Computed values

Formula; Case; Functional; Remark; Result
a free-standing (110) film of 5 cation layers cut from monoclinic (P21/c) Hf0.5Zr0.5O2; Hf and Zr in alternate planes, bare; HSE06 on r2SCAN+rVV10 geometries; not checked against measurements; "surface energy (mean of both faces) 1.65 J/m2; energy relative to the bulk monoclinic (P21/c) phase 784.9 meV per cation; energy of the crystal that it was cut from relative to the bulk monoclinic (P21/c) phase 0.1 meV per cation; magnitude of the difference between its faces' vacuum levels 0.09 eV"
freestanding (100)-oriented HfO2 thin film 6 cation layers thick, cut from the ferroelectric orthorhombic Pca2_1 phase; clean (1×2) slab, [001] polar axis; PBEsol on r2SCAN+rVV10 geometries; not checked against measurements; "surface energy (mean of both faces) 1.63 J/m2; energy relative to the bulk monoclinic (P21/c) phase 489.1 meV per cation; energy of the crystal that it was cut from relative to the bulk monoclinic (P21/c) phase 60.0 meV per cation; magnitude of the difference between its faces' vacuum levels 0.00 eV"
free-standing ZrO2 slab (parent phase: monoclinic P21/c, orientation: (100), cation layers: 6); εxx = εyy = +3%, clean slab; one-shot HSE06 on r2SCAN+rVV10 orbitals and geometries; not checked against measurements; "surface energy (mean of both faces, relative to the equally strained crystal) 1.51 J/m2; energy relative to the bulk monoclinic (P21/c) phase without strain 541.5 meV per cation; energy of the equally strained crystal that it was cut from relative to the bulk monoclinic (P21/c) phase without strain 79.1 meV per cation"
freestanding GaN thin film with (0001) orientation and 10 cation layers derived from the wurtzite structure (P63mc); 2×2 surface unit cell, area 35 Å², 3 F⁻ added to the positively charged face and an equal number of H⁺ to the negatively charged face; r2SCAN+rVV10; not checked against measurements; "surface energy (mean of both faces, relative to the crystal and free HF at 0 K) 0.26 J/m2; energy relative to the bulk wurtzite (P63mc) phase and free HF at 0 K 28.1 meV per cation; energy change from the bare film (per pair of charges put on the faces, taking up HF, negative if favorable) -4.839 eV"